Simulation summary

YCrF₅ (P2₁/c)
functional: r2SCAN+U
stiffness matrix element C46: -1.6 GPa

EuAcCl₄ (C2/c)
functional: hybrid DFT (HSE06)
calculated E_gap: 0.00 eV

YSc14Zr (P4/mmm)
functional: DFT (r2SCAN)
calculated E_gap: 0.00 eV

Cs₂NiU₃O₁₂ (R3̄m)
functional: r2SCAN+U
average electron effective mass: 43.00 m0

Ba3Cu2Ge4 (C2/m)
functional: DFT (r2SCAN)
CIELAB lightness L*: 67
CIE 1976 a* coordinate: 3
colour coordinate b*: 1
chroma C*: 4

Sr₂MgIn₃Al₄ (P4̄m2)
functional: DFT (r2SCAN)
Re(ε) at 633 nm: 1.4
absorptive part ε2 of the complex permittivity for 633 nm light: 35

Hf₁₁Ni₄Zn₉ (Cmmm)
functional: DFT (r2SCAN)
mean Bader basin volume V_Bader of Hf: 15.7 Å3
mean Bader basin volume V_Bader of Ni: 17.1 Å3
mean Bader basin volume V_Bader of Zn: 18.4 Å3

NbV₂Mo (Pmma)
functional: DFT (r2SCAN)
orbital-resolved DOS at EF for Nb 4d (eV⁻¹ per Nb atom): 0.73
orbital-resolved DOS at EF for V 3d (eV⁻¹ per V atom): 1.17
orbital-resolved DOS at EF for Mo 4d (eV⁻¹ per Mo atom): 0.52

perovskite potassium nickel trifluoride
functional: r2SCAN+U
bulk/shear modulus ratio: 1.86
longitudinal wave velocity: 6.10 km s⁻¹
transverse acoustic velocity: 3.41 km s⁻¹
average sound speed v_avg: 3.80 km s⁻¹
θD: 481 K
minimum lattice contribution to the thermal conductivity: 1.3 W/(m·K)
experiment: longitudinal speed of sound = 6.049 km/s (perovskite, 298 K, Hill average of measured single-crystal constants, ultrasonic pulse), transverse speed of sound = 3.382 km/s (cubic perovskite, 298 K, isotropic Hill average of measured single-crystal elastic constants, ultrasonic pulse), Debye temperature = 478 K (cubic perovskite, 298 K, from elastic constants, from Hill-average sound velocities, ultrasonic pulse)

InPuBr₄ (C2/c)
functional: r2SCAN+U
calculated Eg^dir: 1.54 eV
calculated fundamental gap including spin–orbit effects: 1.61 eV

BiMnInO6 (P-31c)
functional: hybrid DFT (HSE06)
calculated E_gap: 2.74 eV

La₂Mg₃Sn₂ (C2/m)
functional: DFT (r2SCAN)
electron occupation of the 5p subshell per tin atom: 3.6
centroid of the occupied Sn 5p PDOS (EF = 0): -2.20 eV